Simulation summary

Formula  Symmetry  System  Method  V/N [Å3/atom]
Fe2Pt2PdNi2  C2/m, No. 12  -  PET-OMat-S (machine-learned potential)  12.8
Rb2SrCaAsP  Pm, No. 6  ε_[100] = +1.5%, uniaxial  SevenNet-0+D3(BJ) (machine-learned potential)  34.7